DFT results

crystal  symmetry  theory  remark  enthalpy of mixing ΔH_mix from the P63mc end members WN and TaN [meV/atom]
Ta5W3N8  C2/m  optB88-vdW  doubtful: it includes the strain energy of another functional's geometry  -19.02